1. intermetallic Sc5Ir4Ag in P4/mmm, no. 123: r2SCAN meta-GGA spectral width of the indefinite-permittivity range 0.00 eV, average interband dielectric loss factor ε″ over the 800–2500 nm band 53
2. intermetallic La2Au3ZnIn4 in P-4m2, no. 115: r2SCAN meta-GGA spectral width of the indefinite-permittivity range 0.00 eV, average interband dielectric loss factor ε″ over the 800–2500 nm band 25
3. AgGe3Te4 in Imm2, no. 44: r²SCAN+rVV10 spectral width of the indefinite-permittivity range 0.00 eV, average interband dielectric loss factor ε″ over the 800–2500 nm band 40
4. BaAg2Ga5 in Immm: r2SCAN meta-GGA spectral width of the indefinite-permittivity range 0.00 eV, average interband dielectric loss factor ε″ over the 800–2500 nm band 47
5. calcium nickel germanide (CaNiGe) in I41md, no. 109: r2SCAN meta-GGA spectral width of the indefinite-permittivity range 0.00 eV, average interband dielectric loss factor ε″ over the 800–2500 nm band 38
6. intermetallic Ca4Ga2Al in R-3m, no. 166: r2SCAN meta-GGA spectral width of the indefinite-permittivity range 0.00 eV, average interband dielectric loss factor ε″ over the 800–2500 nm band 31
7. intermetallic Sr2Mg3Zn2 in C2/m, no. 12: r2SCAN meta-GGA spectral width of the indefinite-permittivity range 0.00 eV, average interband dielectric loss factor ε″ over the 800–2500 nm band 38
8. intermetallic SrMgAgZn in R3m, no. 160: r2SCAN meta-GGA spectral width of the indefinite-permittivity range 0.00 eV, average interband dielectric loss factor ε″ over the 800–2500 nm band 20
9. intermetallic LiScTl2 in P4/mmm, no. 123: r2SCAN meta-GGA spectral width of the indefinite-permittivity range 0.00 eV, average interband dielectric loss factor ε″ over the 800–2500 nm band 23
10. intermetallic Sc3Au2Zn7 in R-3m, no. 166: r2SCAN meta-GGA spectral width of the indefinite-permittivity range 0.00 eV, average interband dielectric loss factor ε″ over the 800–2500 nm band 41
11. SrLaSn2 in P4/mmm: r2SCAN meta-GGA spectral width of the indefinite-permittivity range 0.00 eV, average interband dielectric loss factor ε″ over the 800–2500 nm band 18
12. Sr2Pt2Ga in C2/c: r2SCAN meta-GGA spectral width of the indefinite-permittivity range 0.00 eV, average interband dielectric loss factor ε″ over the 800–2500 nm band 35
13. intermetallic V6CrFe2 in P-3m1, no. 164: r2SCAN meta-GGA spectral width of the indefinite-permittivity range 0.00 eV, average interband dielectric loss factor ε″ over the 800–2500 nm band 59
14. intermetallic Ba2CdGa7 in P-4m2, no. 115: r2SCAN meta-GGA spectral width of the indefinite-permittivity range 0.00 eV, average interband dielectric loss factor ε″ over the 800–2500 nm band 34
15. intermetallic TiPd5 in Cmmm, no. 65: r2SCAN meta-GGA spectral width of the indefinite-permittivity range 0.00 eV, average interband dielectric loss factor ε″ over the 800–2500 nm band 44
16. intermetallic Mg7Ga5 in C2/m, no. 12: r2SCAN meta-GGA spectral width of the indefinite-permittivity range 0.00 eV, average interband dielectric loss factor ε″ over the 800–2500 nm band 95
17. intermetallic CaRhAl5 in P4/mmm, no. 123: r2SCAN meta-GGA spectral width of the indefinite-permittivity range 0.00 eV, average interband dielectric loss factor ε″ over the 800–2500 nm band 31
18. intermetallic Sr2Au3Ga4Bi in P-4m2, no. 115: r2SCAN meta-GGA spectral width of the indefinite-permittivity range 0.00 eV, average interband dielectric loss factor ε″ over the 800–2500 nm band 47
19. intermetallic Y2MgZn2 in Cmmm, no. 65: r2SCAN meta-GGA spectral width of the indefinite-permittivity range 0.00 eV, average interband dielectric loss factor ε″ over the 800–2500 nm band 27
20. tantalum copper germanide (Ta2Cu3Ge) in P63/mmc, no. 194: r2SCAN meta-GGA spectral width of the indefinite-permittivity range 0.00 eV, average interband dielectric loss factor ε″ over the 800–2500 nm band 40
21. intermetallic YNi2Ir3 in P6/mmm, no. 191: r2SCAN meta-GGA spectral width of the indefinite-permittivity range 0.00 eV, average interband dielectric loss factor ε″ over the 800–2500 nm band 58
22. intermetallic LaCuIn4 in Cmcm, no. 63: r2SCAN meta-GGA spectral width of the indefinite-permittivity range 0.00 eV, average interband dielectric loss factor ε″ over the 800–2500 nm band 58
23. intermetallic ScMg3Cu8 in P3m1, no. 156: r2SCAN meta-GGA spectral width of the indefinite-permittivity range 0.00 eV, average interband dielectric loss factor ε″ over the 800–2500 nm band 49
24. intermetallic Ca3AuIn2 in P4/mmm, no. 123: r2SCAN meta-GGA spectral width of the indefinite-permittivity range 0.00 eV, average interband dielectric loss factor ε″ over the 800–2500 nm band 21